Calculated properties

An O atom (bonded to 2 Si at 1.63 to 1.98 Å and 1 Hf at 2.16 Å; 2.5 Å from the defect's centre; 0.7 Å into the amorphous SiO2 from the interface) at interstitial H (charge -1; 3.1 Å into the amorphous SiO2 from the interface) in a stack of amorphous SiO$_2$ with a monoclinic HfO$_2$(001) overlayer was studied in HSE06 (remark: one small model of the interface), where its q$_{IAO}$(O) in the ground state equals -0.87 e.

Within HSE06, an O atom (bonded to 1 N at 1.17 Å; bonded to the added N; 1.1 Å into the amorphous InGaZnO4 from the interface) at an O vacancy with added N (charge +5; 0.5 Å into the amorphous InGaZnO4 from the interface) in a stack of amorphous InGaZnO$_4$ capped with amorphous SiO$_2$ (remark: one small model of the interface; includes a wider rearrangement of the stack; an unsure alignment; atoms move off their sites; the passivant doesn't stay bonded at the defect) is found to have a q$_{IAO}$(O) in the ground state of -0.21 e.

An O atom (bonded to 1 Si at 1.65 Å and 2 Hf at 2.09 to 2.58 Å; 3.5 Å from the defect's centre; 0.9 Å into the amorphous SiO2 from the interface) at interstitial H (charge +1; 2.0 Å into the amorphous SiO2 from the interface) in a stack of amorphous SiO$_2$ capped with amorphous Hf$_{0.5}$Zr$_{0.5}$O$_2$ was studied in HSE06 (remark: one small model of the interface), where its q$_{IAO}$(O) in the ground state equals -0.90 e.

An O atom (bonded to 1 H at 0.96 Å and 2 Hf at 2.15 to 2.25 Å; bonded to the added H; 1.0 Å into the amorphous HfO2 from the interface) at an O vacancy with added NH (charge +6; 0.7 Å into the amorphous In3GaZn2O8 from the interface) in a stack of amorphous In$_3$GaZn$_2$O$_8$ capped with amorphous HfO$_2$ was studied in HSE06 (remark: one small model of the interface; includes a wider rearrangement of the stack; atoms move off their sites; the passivant doesn't stay bonded at the defect; a lower structure may be missing), where its q$_{IAO}$(O) in the ground state equals -0.82 e.